{"compound": "Ta2Mo2O11", "space_group": "#166", "method": "LDA", "remark": "doubtful: it includes the strain energy of another functional's geometry", "ΔEf [eV/atom]": -2.7}
{"compound": "ZrPt2Se2S4", "system": "ultrathin sheet", "method": "LDA", "remark": "doubtful: it includes the strain energy of another functional's geometry", "enthalpy of mixing from the two-dimensional end members Zr3Se2S4 and Pt3Se2S4 of the same structure type [meV per atom]": 52.00}
{"compound": "CoAl2", "space_group": "P-3m1", "system": "Zn substituting for Co, 25% Zn", "method": "PBEsol", "density of states N(E) averaged over approximately EF ± 0.4 eV [states/eV per atom]": 0.653, "spin polarization near the Fermi level [%]": -34.17, "net magnetic moment of the simulation cell (spin only) [μB]": 3.602, "largest single-site spin moment (m_max) [μB]": 1.467}
{"compound": "Ga3As2Sb", "space_group": "#8", "system": "neutral As antisite on the Sb site (As_{Sb}), 30-atom cell, from the pure elements", "method": "PBE+D3(BJ)", "remark": "doubtful: it includes the strain energy of another functional's geometry", "formation energy [eV]": -0.3}
{"compound": "Mg2PtAg", "space_group": "#123", "system": "(110) facet, 8.8 Å film", "method": "PBEsol", "remark": "doubtful", "density of states N(E) averaged over approximately EF ± 0.2 eV [states/eV per atom]": 0.305}
{"compound": "Hf2ZrCN2", "space_group": "#156", "system": "neutral missing Hf atom (V_{Hf}) (next to 3 C and 3 N), 24-atom cell", "method": "optB88-vdW", "density of states N(E) averaged over approximately EF ± 0.4 eV [states/eV per atom]": 0.165}
{"compound": "HfZrO4 (HZO)", "space_group": "#88", "method": "HSE06@PBE", "calculated VBM–CBM gap [eV]": 6.3}
{"compound": "KHg2", "space_group": "#74", "system": "(110) facet, 4.3 Å film", "method": "r2SCAN", "E_vac − EF [eV]": 2.7}